r2SCAN meta-GGA predicts that orthorhombic FeAg3F7 (#65) (sheared by +3.6% between the [100] and [001] axes) has a reflectance at 589 nm of 9.971 %, a n at 589 nm of 1.368, an extinction coefficient k at 589 nm of 0.686, a n at 193 nm of 1.639 and an extinction coefficient k at 193 nm of 0.474. r2SCAN meta-GGA gives cubic Y4P3Bi (#221) (at 0.5 GPa) a reflectance at 589 nm of 36.28 %, a n at 589 nm of 3.268, an extinction coefficient k at 589 nm of 1.516, a n at 193 nm of 1.687 and an extinction coefficient k at 193 nm of 2.050. r2SCAN meta-GGA predicts that Ca2RhO4 (I4/mmm) has a reflectance at 589 nm of 14.69 %, a n at 589 nm of 2.167, an extinction coefficient k at 589 nm of 0.360, a n at 193 nm of 1.901 and an extinction coefficient k at 193 nm of 1.496. DFT-LDA gives TaCu3 (Pmmn) a reflectance at 589 nm of 54.94 %, a n at 589 nm of 3.587, an extinction coefficient k at 589 nm of 3.287, a n at 193 nm of 1.296 and an extinction coefficient k at 193 nm of 2.084. r2SCAN meta-GGA gives Cr4Mo3 (C2/m) a reflectance at 589 nm of 64.44 %, a n at 589 nm of 4.251 and a n at 193 nm of 0.805. TPSS gives RePd6Au2 (C2/m) (+1% biaxial strain in the (010) plane) a reflectance at 589 nm of 68.91 %, a n at 589 nm of 2.830, an extinction coefficient k at 589 nm of 4.662, a n at 193 nm of 1.102 and an extinction coefficient k at 193 nm of 1.624. revTPSS gives hexagonal CrW3C2N2 (#187) a reflectance at 589 nm of 58.45 %, a n at 589 nm of 3.561, an extinction coefficient k at 589 nm of 3.672, a n at 193 nm of 2.067 and an extinction coefficient k at 193 nm of 2.394. DFT (PBEsol) gives tetragonal Li8Zn (#139) a reflectance at 589 nm of 88.89 %, a n at 589 nm of 0.310, an extinction coefficient k at 589 nm of 3.075, a n at 193 nm of 0.393 and an extinction coefficient k at 193 nm of 0.942. DFT (PBEsol) gives rhombohedral Ru2RhNi2Ga5 (#166) a reflectance at 589 nm of 47.55 %, a n at 589 nm of 2.847, an extinction coefficient k at 589 nm of 2.629, a n at 193 nm of 2.462 and an extinction coefficient k at 193 nm of 2.422. v2-sregTM gives tetragonal Ni5AlAs (#123) a reflectance at 589 nm of 65.25 %, a n at 589 nm of 2.330, an extinction coefficient k at 589 nm of 3.966, a n at 193 nm of 1.582 and an extinction coefficient k at 193 nm of 1.987. r2SCAN-L gives MgLaPd2 (R-3m) a reflectance at 589 nm of 45.85 %, a n at 589 nm of 2.195, an extinction coefficient k at 589 nm of 2.451, a n at 193 nm of 0.948 and an extinction coefficient k at 193 nm of 1.628. DFT (PBEsol) predicts that D022 VAl3 (sheared by +3.6% between the [100] and [001] axes) has a reflectance at 589 nm of 54.36 %, a n at 589 nm of 5.061, an extinction coefficient k at 589 nm of 2.760, a n at 193 nm of 0.816 and an extinction coefficient k at 193 nm of 3.072.